## film of Ba$_{3}$Ir on a-ZrO$_{2}$
r2SCAN results
remark: a learned potential made the glass
work function of the separated electrode: 2.33 eV

## film of RhTi on a-ZrO$_{2}$
r2SCAN results
remark: a learned potential made the glass
work function of the separated electrode: 3.79 eV
work of adhesion W$_{ad}$ for rigid separation: 3.14 J m-2

## CrIr on amorphous HfO2
r2SCAN results
remark: a learned potential made the glass
work function of the separated electrode: 4.39 eV
work of adhesion W$_{ad}$ for rigid separation: 2.89 J m-2

## film of Ir$_{3}$La on a-ZrO$_{2}$
r2SCAN results
remark: a learned potential made the glass
work function of the separated electrode: 2.68 eV
work of adhesion W$_{ad}$ for rigid separation: 3.03 J m-2

## film of AuLa on a-HfO$_{2}$
r2SCAN results
remark: a learned potential made the glass
work function of the separated electrode: 2.65 eV
work of adhesion W$_{ad}$ for rigid separation: 2.72 J m-2

## film of BaPt on a-ZrO$_{2}$
r2SCAN results
remark: a learned potential made the glass
work function of the separated electrode: 2.29 eV
work of adhesion W$_{ad}$ for rigid separation: 1.87 J m-2

## film of RuTa on a-HfSiO$_{4}$
r2SCAN results
remark: a learned potential made the glass
work function of the separated electrode: 4.09 eV
work of adhesion W$_{ad}$ for rigid separation: 1.86 J m-2

## film of Ag on a-HfSiO$_{4}$
r2SCAN results
remark: a learned potential made the glass
work function of the separated electrode: 4.00 eV
work of adhesion W$_{ad}$ for rigid separation: 0.303 J m-2